DFT results

formula, space group, system, method, result
ZrCe2BaN4, Cmmm, -, r2SCAN, shear modulus G 81 GPa; Young's modulus of elasticity 203 GPa
GeSb2Te5, C2/m, -, r2SCAN+rVV10, shear modulus G 8 GPa; Young's modulus of elasticity 22 GPa
Ta2TiSi6, P6222, -, r2SCAN+rVV10, crystallographic density Dx 7.52 g cm⁻³; energy relative to the most stable decomposition products -10 meV per atom; cohesive energy per atom 6.14 eV/atom; electronic density of states at the Fermi level N(EF) 0.20 per eV per atom
TiCoAs, Pnma, interstitial H, r2SCAN, interstitial hydrogen binding energy -0.58 eV; relaxation volume of one H interstitial 2.1 Å^3; ΔM_tot of the cell on adding one H atom 0.00 μB